Simulation summary

HSE06 predicts that Al5N2Sb2P (Cm) (remark: doubtful: it includes the strain energy of another functional's geometry) has a ΔE_mix vs. Imm2 Al5N2P3 and Imm2 Al5N2Sb3 of 34.69 meV/atom.